Simulation summary

S incorporated on the O sublattice in Hf1 O4 Zr1 (No. 7) (O site, CN = 2 Hf + 2 Zr, ⟨d⟩ = 2.19 Å, M = 0 μB (q = +6) and 1 μB (q = +5)) was studied in HISS (remark: it has rearranged away from the named sites; one charge is never the lowest (negative U); an unsure charge correction; a lower structure may be missing; the host also self-traps holes; such values missed their lab check), where its photoluminescence linewidth at 0 K for recombination of a valence-band hole with the defect in charge state +5 equals 0.63 eV. B on Si's site next to Mg on Si's site in 4H-SiC (P63mc) (on the quasi-cubic site of Si and the quasi-cubic site of Si, net spin 2 μB at charge -1 and 1 μB at charge -2) was studied in HISS (remark: the spin is unsure; such values missed their lab check), where its emission FWHM at 0 K for electron capture in charge state -1 equals 0.46 eV and its photoluminescence linewidth at 0 K for recombination of a valence-band hole with the defect in charge state -2 equals 0.40 eV. Within DD-r2SCAN, F incorporated on the O sublattice in monoclinic ZrO2 (No. 14) (O site type: 3 × Zr at mean 2.09 Å, spin polarization 0 μB at q = +1 and 1 μB at q = 0) (remark: the host also self-traps holes; such values missed their lab check) is found to have a photoluminescence linewidth at 0 K for recombination of a valence-band hole with the defect in charge state 0 of 0.57 eV. Within r²SCAN, Te on a lattice site complexed with Te on a lattice site in Si (spin state with total moment 0 μB for defect charge +2 and 1 μB for defect charge +1) (remark: it has rearranged away from the named sites; depends on the cell's size; such values missed their lab check) is found to have an emission FWHM at 0 K for electron capture in charge state +2 of 0.04 eV and a photoluminescence linewidth at 0 K for recombination of a valence-band hole with the defect in charge state +1 of 0.05 eV. The Ga vacancy complexed with Ca incorporated on the Ga sublattice in β-Ga2O3 (No. 12) (4-fold O-coordinated Ga site (mean distance 1.84 Å) and 6-fold O-coordinated Ga site (mean distance 2.00 Å), total magnetic moment 2 μB for q = 0 and 1 μB for q = -1) was studied in DD-r2SCAN (remark: the same atoms are lower as another defect; the host also self-traps holes; such values missed their lab check), where its photoluminescence linewidth at 0 K for recombination of a valence-band hole with the defect in charge state -1 equals 0.54 eV. Antisite Si on the N sublattice complexed with B incorporated on the Si sublattice in β-Si3N4 (N site type: 3 × Si at mean 1.73 Å, spin polarization 1 μB at q = +1 and 0 μB at q = 0) was studied in DD-r2SCAN (remark: the same atoms are lower as another defect; such values missed their lab check), where its emission FWHM at 0 K for electron capture in charge state +1 equals 0.75 eV and its photoluminescence linewidth at 0 K for recombination of a valence-band hole with the defect in charge state 0 equals 0.68 eV. Within DD-r2SCAN, an O self-interstitial complexed with Zr incorporated on the Si sublattice in low quartz (SiO2) (spin state with total moment 0 μB for defect charge 0 and 1 μB for defect charge -1) (remark: a lower electronic state was found; such values missed their lab check) is found to have a photoluminescence linewidth at 0 K for recombination of a valence-band hole with the defect in charge state -1 of 0.76 eV. Te incorporated on the O sublattice in corundum (Al2O3) (M_tot = 1 μ_B at q = +3, M_tot = 0 μ_B at q = +2, metastable state at q = +2) was studied in DD-r2SCAN (remark: one charge is never the lowest (negative U); such values missed their lab check), where its emission FWHM at 0 K for electron capture in charge state +3 equals 0.68 eV and its photoluminescence linewidth at 0 K for recombination of a valence-band hole with the defect in charge state +2 equals 0.66 eV. In on a lattice site in cubic C (No. 227) (spin state with total moment 1 μB for defect charge 0 and 0 μB for defect charge -1) was studied in HISS (remark: such values missed their lab check), where its emission FWHM at 0 K for electron capture in charge state 0 equals 0.33 eV and its photoluminescence linewidth at 0 K for recombination of a valence-band hole with the defect in charge state -1 equals 0.31 eV. Within DD-r2SCAN, a H interstitial complexed with the Hf vacancy in m-HfO2 (spin state with total moment 1 μB for defect charge -2 and 0 μB for defect charge -3) (remark: one charge is never the lowest (negative U); such values missed their lab check) is found to have an emission FWHM at 0 K for electron capture in charge state -2 of 0.59 eV. Within r²SCAN, Bi incorporated on the Si sublattice in orthorhombic N2 O1 Si2 (No. 36) (spin state with total moment 0 μB for defect charge +1 and 1 μB for defect charge 0) (remark: such values missed their lab check) is found to have an emission FWHM at 0 K for electron capture in charge state +1 of 0.52 eV. Ag on In's site in bixbyite In2O3 (Ia-3) (on the In site with 6 O neighbours at a mean 2.18 Å, net spin 1 μB at charge +1 and 0 μB at charge 0, in a metastable form at charge 0) was studied in DD-r2SCAN (remark: a lower electronic state was found; such values missed their lab check), where its emission FWHM at 0 K for electron capture in charge state +1 equals 0.49 eV.